r2SCAN meta-GGA gives an In atom (bonded to 5 O; to 6 O without the defect; 2.64 Å from the defect) at an O vacancy holding two H (charge +2; as one H on metal and a hydroxyl; the missing O was bonded to 2 In and 1 Zn; nearest metals In at 2.0 Å, In at 2.3 Å, Zn at 2.7 Å, Ga at 3.4 Å and Ga at 3.6 Å) in amorphous InGaZnO4 (a-InGaZnO4) (remark: not checked against measurements; a learned potential made the glass; the structure isn't a minimum in HSE06; without the cell's charged background, about 0.2 eV higher per unit of positive charge; with the core hole its sign may differ) an initial-state chemical shift of the In 1s binding energy from its mean in the defect-free film of 0.21 eV and an initial-state chemical shift of the In 1s XPS binding energy from the same atom's defect-free value of 0.05 eV.